{"formula": "β-Si3N4(0001) with 6.0 F and 6.0 NH per nm²", "case": "recoil ejection of SiF from the surface, kick 25° from the outward normal at a random open azimuth to the group SiF as a whole, which has 3 Si-N bonds to the surface and whose Si lies 1.28 Å below the highest atom, 1.50 nm² cell at 0 K, one trajectory after a recoil of 21.89 eV", "xc": "r²SCAN molecular dynamics", "kinetic energy of the SiF along the normal (at 6.69 fs) [eV]": 15.37, "kinetic energy of the SiF along the normal (at 12.6 fs) [eV]": 11.99, "kinetic energy of the SiF along the normal (at 21.06 fs) [eV]": 8.36, "kinetic energy of the SiF along the normal (at 30.51 fs) [eV]": 5.90, "kinetic energy of the SiF along the normal (at 41.41 fs) [eV]": 4.24, "kinetic energy of the SiF along the normal (at 54.11 fs) [eV]": 2.93}
{"formula": "Si(100)-(2×1), with one F on each dimer atom", "case": "recoil ejection of SiF from the surface, kick along the outward normal to the group SiF as a whole, which has 3 Si-Si bonds to the surface and whose Si lies 1.51 Å below the highest atom, 1.18 nm² cell at 0 K, one trajectory after a recoil of 8.553 eV", "xc": "r²SCAN molecular dynamics", "kinetic energy of the SiF along the normal (at 101.93 fs) [eV]": 1.18, "kinetic energy of the SiF along the normal (at 124.7 fs) [eV]": 0.95}